First-principles data

Compound, Space group, Case, Functional, Result
TiCu₃S₄, "I4̄2m, No. 121", -, DFT-r2SCAN, density of states N(E) averaged over approximately EF ± 0.4 eV 0.722 states/eV per atom
B2 PdAl, Pm-3m, "Sn substituting for Pd, 3.12% Sn", DFT-PBEsol, density of states N(E) averaged over approximately EF ± 0.4 eV 0.312 states/eV per atom
Y2Pt4Al3Sn, C222, "Cu substituting for Pt (site 1 of 3), 1 in 12", DFT-HSE06, density of states N(E) averaged over approximately EF ± 0.4 eV 0.361 states/eV per atom
Ti4Cu2O, Fd-3m, "Zr substituting for Ti (6-fold site), 1 in 16", DFT-HSE06, density of states N(E) averaged over approximately EF ± 0.4 eV 0.334 states/eV per atom; spin polarization ratio near the Fermi energy -10.79 %; total magnetic moment per cell 10.3 μ_B; maximum atom-resolved spin moment 0.519 μ_B
Ag7Cu, P4/mmm, -, DFT-PBEsol, density of states N(E) averaged over approximately EF ± 0.4 eV 0.278 states/eV per atom
LaRhBN, "P4/nmm, No. 129", "Gd atom occupying a La lattice site (GdLa), 1 in 8", DFT-r2SCAN, density of states N(E) averaged over approximately EF ± 0.4 eV 0.192 states/eV per atom; spin polarization ratio near the Fermi energy -0.07 %; total magnetic moment per cell 7.02 μ_B; maximum atom-resolved spin moment 6.968 μ_B
HfPd₃Te₇Se, "P3m1, No. 156", -, HISS, density of states N(E) averaged over approximately EF ± 0.4 eV 0.322 states/eV per atom
ZrTi5C6, P-3m1, "V substituting for Ti (site 1 of 3), 5% V", MS-B86bl, density of states N(E) averaged over approximately EF ± 0.4 eV 0.167 states/eV per atom